Calculated properties

compound, space group, system, method, result, measured
NbPdGa, "P-6m2, no. 187", -, r²SCAN, a 4.368 Å; lattice parameter c 2.855 Å; density 9.470 g cm⁻³; average distance from each atom to its closest neighbor 2.633 Å, -
Ca3As2P, "P-62m, no. 189", -, r²SCAN, a 7.780 Å; lattice parameter c 5.848 Å; density 3.262 g cm⁻³; average distance from each atom to its closest neighbor 2.705 Å; distance from arsenic to the closest atom in its first coordination shell 2.543 Å; distance from As to its farthest first-shell neighbor 2.543 Å, -
SrCa2S3, "P-3m1, no. 164", -, r²SCAN, a 4.114 Å; lattice parameter c 10.09 Å; density 2.965 g cm⁻³; average distance from each atom to its closest neighbor 2.892 Å, -
LiCuGa2Se4, I-4, -, HSE06, a 5.732 Å; lattice parameter c 11.04 Å; density 4.813 g cm⁻³; average distance from each atom to its closest neighbor 2.436 Å; mean Se–neighbor distance (4 nearest neighbors) 2.452 Å, -
cubic BAs, F-43m, at 12 GPa, r²SCAN, a 4.668 Å; density 5.598 g cm⁻³; average distance from each atom to its closest neighbor 2.021 Å; distance from boron to the closest atom in its first coordination shell 2.021 Å; distance from B to its farthest first-shell neighbor 2.021 Å; change in cell volume -7.080 %, "BAs (cubic, F-43m) at ambient pressure: a = 4.777 Å (298 K); BAs (zincblende, F-43m) at ambient pressure: density = 5.22 g/cm³ (300 K)"
Rb2CN2, C2/m, -, r²SCAN, a 6.083 Å; cell parameter along the b axis 5.989 Å; lattice parameter c 5.978 Å; density 3.393 g cm⁻³; average distance from each atom to its closest neighbor 1.919 Å; conventional unit-cell parameter β 108.5 degrees, -
In3GaSe2S2, "Cm, no. 8", at 1.5 GPa, r2SCAN+D3(BJ), a 11.34 Å; cell parameter along the b axis 3.903 Å; lattice parameter c 8.992 Å; density 5.681 g cm⁻³; average distance from each atom to its closest neighbor 2.518 Å; distance from selenium to the closest atom in its first coordination shell 2.463 Å, -
InGa2PAs2, "Cm, no. 8", -, r²SCAN, a 13.46 Å; cell parameter along the b axis 4.044 Å; lattice parameter c 5.755 Å; density 5.096 g cm⁻³; average distance from each atom to its closest neighbor 2.433 Å; conventional unit-cell parameter β 115.2 degrees, -
HfTiN2O, "I4mm, no. 107", -, HSE06, a 3.872 Å; lattice parameter c 10.41 Å; density 5.753 g cm⁻³; average distance from each atom to its closest neighbor 1.920 Å; mean O–neighbor distance (2 nearest neighbors) 1.871 Å, -
ZnC4H4SeS3, "P1, no. 1", at 2 GPa, PBEsol, a 5.589 Å; cell parameter along the b axis 5.768 Å; lattice parameter c 7.284 Å; density 2.453 g cm⁻³; average distance from each atom to its closest neighbor 1.444 Å; distance from zinc to the closest atom in its first coordination shell 2.287 Å, -
Rb5H4Cl, Immm, -, r²SCAN, a 4.331 Å; cell parameter along the b axis 6.264 Å; lattice parameter c 21.77 Å; density 2.625 g cm⁻³; average distance from each atom to its closest neighbor 3.015 Å, -
ordered W1.5Mo1.5Al, "R32, no. 155", -, r²SCAN, a 7.012 Å; lattice parameter c 8.587 Å; density 12.17 g cm⁻³; average distance from each atom to its closest neighbor 2.551 Å, -
KLi4NBr2, R-3m, -, r²SCAN, a 3.893 Å; lattice parameter c 33.36 Å; density 2.738 g cm⁻³; average distance from each atom to its closest neighbor 2.335 Å; average nearest-neighbor distance for lithium atoms 2.072 Å, -
W2RuNi, "Pmm2, no. 25", -1% uniaxial strain along [001], r²SCAN, a 2.763 Å; cell parameter along the b axis 4.346 Å; lattice parameter c 4.633 Å; density 15.74 g cm⁻³; average distance from each atom to its closest neighbor 2.648 Å; distance from tungsten to the closest atom in its first coordination shell 2.634 Å, -
VPd2Cu, "P4/mmm, no. 123", -, r²SCAN, a 2.736 Å; lattice parameter c 7.279 Å; density 9.976 g cm⁻³; average distance from each atom to its closest neighbor 2.655 Å, -
Cd2Be2S3Se, "R3m, no. 160", -0.5% uniaxial strain along [1-100], r²SCAN, a 3.807 Å; lattice parameter c 38.73 Å; density 4.269 g cm⁻³; average distance from each atom to its closest neighbor 2.285 Å; distance from selenium to the closest atom in its first coordination shell 2.210 Å; distance from Se to its farthest first-shell neighbor 2.319 Å, -